DFT results

Compound  Space group  Case  Method  Index of refraction at 589 nm (excitons included)  observed
wurtzite BeO  P6$_{3}$mc  [0001]–[1$\bar{1}$00] shear strain: +3.6%  HSE06+BSE  1.809  unstrained BeO (hexagonal, P63mc): refractive index = 1.72 (at 589 nm)
MgTe  F$\bar{4}$3m  +0.8% (001) biaxial strain  HSE06+BSE  2.779  -